Computed values

When Sn$_{2}$Ge$_{2}$SeTe$_{3}$ (space group Cm) is calculated with PBE, the Debye temperature Θ$_{D}$ from the average sound velocity is 188.1 K.
We ran LAK on TaHf$_{2}$C$_{3}$ (space group P-3m1) and found that its DOS within ~0.4 eV of E$_{F}$ is 0.196 states/eV per atom.
When Ga$_{3}$P$_{2}$As(11-20) (space group P3m1) (3.9 Å thin film) is calculated with HSE06@PBE, the VBM depth below vacuum is 5.87 eV.
When Pb substituting for Ti (site 1 of 2) in Ti$_{4}$C$_{3}$ (space group C2/m) (6.25% Pb-doped, under +3% (10-10) epitaxial strain) is calculated with PBEsol, the DOS within ~0.4 eV of E$_{F}$ is 0.526 states/eV per atom.
We ran PET-OMat-S (machine-learned potential) on AlBeB(1 1 0) (space group F-43m) (5.2 Å thin film) and found that its E$_{surf}$ is 1.93 J/m^2.
When a sheet of SnSb2Te4 is calculated with vdW-DF, the EA is 4.19 eV.
When PdBi (space group P6$_{3}$/mmc) is calculated with PBEsol, the DOS within ~0.2 eV of E$_{F}$ is 0.478 states/eV per atom and the average v$_{F}$ is 8.557 10⁵ m/s.
When ordered Sc$_{0.5}$In$_{0.5}$N (space group P2/m) is calculated with PBEsol, the G$_{H}$ is 113.3 GPa, the E$_{VRH}$ is 284.8 GPa and the Hill-averaged Poisson ratio is 0.257.
When SnPb$_{4}$MgSe$_{2}$S$_{4}$ (space group Pm) is calculated with LDA, the ΔH$_{f}$ is -0.77 eV per atom.
When PbF$_{2}$(1 1 1) (space group Fm-3m) (6.9 Å thin film) is calculated with PBE (remark: doubtful), the minimum distance between any two atoms is 2.390 Å.
When a (0001) surface slab of Al (thickness ≈ 12 Å, Co substituted for the outermost Al) is calculated with PBE (remark: doubtful), the DOS within ~0.2 eV of E$_{F}$ is 0.790 states/eV per atom.
When a neutral Te-on-Bi antisite in Pb2Bi2Te5 (space group P-3m1) (36-atom cell, from the pure elements) is calculated with rVV10, the energy of formation is 1.03 eV.
We ran PBE on the (010) surface of GaAl2P3 (space group Imm2) (17.4 Å film) and found that its EA is 4.29 eV.
We ran PBEsol on ordered Cd$_{0.5}$Zn$_{0.5}$O (space group P-4m2) and found that its average volume per atom is 13.9 Å3/atom.
We ran MACE-MPA-0 (machine-learned potential) on antifluorite K$_{2}$S(1 1 1) (8.5 Å thin film) and found that its E$_{surf}$ is 0.19 J/m^2.
We ran SevenNet-l3i5 (machine-learned potential) on a neutral C vacancy defect (next to 3 Ta and 3 V) in VTa$_{2}$C$_{3}$ (space group P-3m1) (supercell size: 24 atoms, reference: pure elements) and found that its energy of formation is 0.41 eV.
Experiment gives Ag (Fm-3m) a mean surface energy of 1.13 J/m². We ran EAM (force field) on 4H-Ag(0001) (12.1 Å thin film) and found that its E$_{surf}$ is 0.62 J/m^2.
When RbCsGe$_{2}$Cl$_{6}$ (space group Pm) is calculated with r2SCAN (remark: doubtful), the hole effective mass (harmonic mean over directions) is 2.441 m_0.
We ran PBE on a neutral Y vacancy in Y2Mn2O7 (space group Fd-3m) (44-atom cell, from the pure elements) (remark: doubtful: it includes the strain energy of another functional's geometry) and found that its energy of formation is 10.82 eV.
We ran PBE+D3(BJ) on a 2D sheet of AlInSe$_{2}$Te (space group Cm) (2-layer) and found that its DOS within ~0.2 eV of E$_{F}$ is 0.129 states/eV per atom.
We ran r²SCAN+rVV10 on a sheet of Bi3SbTe6 (space group Pm) (1 layer) (remark: doubtful) and found that its VBM depth below vacuum is 5.49 eV.
Experimentally, ZrO2 (phase not stated) has an electron affinity of 2.07 eV. We ran RPBE on tetragonal ZrO$_{2}$(1 0 0) (5.4 Å thin film) and found that its EA is 1.75 eV.
We ran PBE0 on Zn4S3Se (space group P3m1) and found that its calculated largest energy gap near the Fermi level is 3.521 eV and its calculated ε(lowest unoccupied) − ε(highest occupied) is 3.521 eV.
When Ni substituting for Mn in MnSe (space group R-3m) (1 in every 14 substituted) is calculated with r2SCAN, the net magnetic moment of the simulation cell (spin only) is 3 μ_B and the maximum local spin moment is 4.357 μ_B.
We ran r2SCAN on NbAlSrBaO$_{6}$ (space group I4/mmm) (remark: doubtful: the cell and its end members may not have kept one structure) and found that its energy relative to the composition-weighted average of Sr$_{2}$AlNbO$_{6}$ and Ba$_{2}$AlNbO$_{6}$ in their P4/mmm forms is 6.400 meV per atom.
We ran PET-OMAD-S (machine-learned potential) on the (11-20) surface of In5N2As3 (space group R3m) (7.9 Å film) and found that its E$_{surf}$ is 0.34 J/m^2.
We ran r2SCAN on a (100) film of TaWMo (about 8 Å thick (on the ordered crystal's own axes), with Ti for the outermost Mo) and found that its DOS within ~0.2 eV of E$_{F}$ is 0.936 states/eV per atom.
When Ge substituting for In in In$_{4}$CuAg (space group I422) (doped with 6.25% germanium) is calculated with PBEsol, the unit-cell edge length a is 6.674 Å, the length of lattice vector c is 5.452 Å, the average distance from the impurity site to the 15 nearest atoms is 3.230 Å and the ΔV/V (per-atom volumes) is -0.976 %.
When Sb substituting for Ge in GeSi$_{3}$C$_{3}$Sn (space group P3m1) (1 in every 4 substituted) is calculated with RPBE (remark: doubtful: it includes the strain energy of another functional's geometry), the ΔE$_{sub}$ is 0.99 eV.
When a 2D sheet of Bi$_{3}$Tl$_{2}$Pt$_{4}$I$_{3}$ (space group Cm) (2-layer) is calculated with r²SCAN+D3(BJ), the average nearest-neighbor distance is 2.754 Å, the distance between the outermost atomic planes is 9.553 Å and the average layer spacing d$_{avg}$ is 6.100 Å.
When a sheet of Sn3TeSe5 is calculated with PBEsol (remark: doubtful), the average electron effective mass is 0.30 m_0.
When GeSi$_{2}$C$_{2}$Sn(11-20) (space group P3m1) (5.3 Å thin film) is calculated with r²SCAN+D3(BJ)-ATM, the VBM depth below vacuum is 4.68 eV.